Simulation summary

compound & symmetry & theory & result \\
\hline
intermetallic ScHfRe3Al & P-3m1, trigonal & r2SCAN meta-GGA & density 13.20 g/cm³; energy above competing phases -5 meV/atom; cohesive energy 6.60 eV/atom; states at Fermi level 0.46 per eV per atom \\
silver aluminum bromide AgAl2Br8 & C2/m, monoclinic & r2SCAN+rVV10 & density 3.84 g/cm³; energy above competing phases 11 meV/atom; cohesive energy 3.03 eV/atom \\
yttrium magnesium telluride Y2MgTe4 & R-3m, rhombohedral & r2SCAN+rVV10 & density 5.27 g/cm³; energy above competing phases 72 meV/atom; cohesive energy 4.36 eV/atom \\
Mn3SnSb & C2/m & r2SCAN meta-GGA & density 7.02 g/cm³; cohesive energy 3.14 eV/atom; states at Fermi level 0.468 per eV per atom \\
magnesium cadmium vanadium fluoride Mg3CdV4F16 & Cmm2, orthorhombic & r2SCAN+U & density 3.93 g/cm³; energy above competing phases 18 meV/atom \\
Ta17HfMnLi17O36 & Cm, monoclinic & r2SCAN meta-GGA & density 9.62 g/cm³; energy above competing phases 41 meV/atom; cohesive energy 6.36 eV/atom \\
EuBi11O29S6F & P1, triclinic & HSEsol & density 7.73 g/cm³; energy above competing phases 115 meV/atom \\
In3Si4S3 & P-3m1 & r2SCAN+rVV10 & density 3.85 g/cm³; energy above competing phases 16 meV/atom; cohesive energy 4.05 eV/atom \\